Calculations on the reaction RuHCl(CO)3* → RuCl(CO)3* + H* on Al/Ru-terminated RuAl(110) with RPBE//rev-vdW-DF2 (remark: this method puts whole depositions too far uphill) yield a reaction energy with each species adsorbed separately of -0.56 eV.